Computed values

* HfN/AlN/GaN heterostructure under −2.4% strain with a 14-monolayer barrier and In in plane 2 of the channel: PBE (remark: planes in order from the GaN) sheet carrier concentration 41.5 10¹²/cm², φb,mean 1.55 eV, min. buckling of a nitride atomic layer 0.60 Å, two-dimensional electron gas (2DEG) depth 3.70 Å, intersubband energy separation ΔE 1.10 eV
* NbN/(AlN)_10/GaN heterostructure (ε = −2.4%, In position: channel plane 4): PBE (remark: planes in order from the GaN) sheet carrier concentration 25.3 10¹²/cm², φb,mean 1.81 eV, min. buckling of a nitride atomic layer 0.61 Å, two-dimensional electron gas (2DEG) depth 8.13 Å, intersubband energy separation ΔE 1.18 eV
* TiC/AlN/GaN heterostructure under +0.5% strain with a 14-monolayer barrier and In in plane 2 of the channel: LDA (remark: planes in order from the GaN) sheet carrier concentration 32.0 10¹²/cm², φb,mean 2.14 eV, min. buckling of a nitride atomic layer 0.53 Å, two-dimensional electron gas (2DEG) depth 3.40 Å, intersubband energy separation ΔE 0.806 eV
* TiN on nitride planes Al·Al·Al·Al·Al·Al·Al·Ga on GaN at +0% strain, In in channel plane 2: PBE (remark: planes in order from the GaN) sheet carrier concentration 15.1 10¹²/cm², φb,mean 1.79 eV, min. buckling of a nitride atomic layer 0.58 Å, two-dimensional electron gas (2DEG) depth 3.87 Å, intersubband energy separation ΔE 0.807 eV
* TaC/(AlN)_10/GaN heterostructure (ε = +0%, In position: channel plane 4): DFT-PBEsol (remark: planes in order from the GaN) sheet carrier concentration 15.7 10¹²/cm², φb,mean 2.03 eV, min. buckling of a nitride atomic layer 0.57 Å, two-dimensional electron gas (2DEG) depth 7.70 Å, intersubband energy separation ΔE 0.996 eV
* Ti on nitride planes Al·Al·Al·Al·Al·Al·Al·Al on GaN at −2.4% strain, In in channel plane 3: PBE (remark: planes in order from the GaN) sheet carrier concentration 25.4 10¹²/cm², φb,mean 1.74 eV, min. buckling of a nitride atomic layer 0.61 Å, two-dimensional electron gas (2DEG) depth 5.92 Å, intersubband energy separation ΔE 1.18 eV